PBE run on Pt/Ru(0001) surface (T = 180 °C, p = 10000 Pa) (remark: counted from water less hydrogen) finished: ΔE_O = 1.87 eV
PBE run on +1% strained Os(0001) at 10 Pa and 25 °C (remark: counted from water less hydrogen) finished: ΔE_O = -0.13 eV
RPBE run on Pt/Ir(111) surface (T = 250 °C, p = 10000 Pa) (remark: counted from water less hydrogen) finished: ΔE_O = 2.00 eV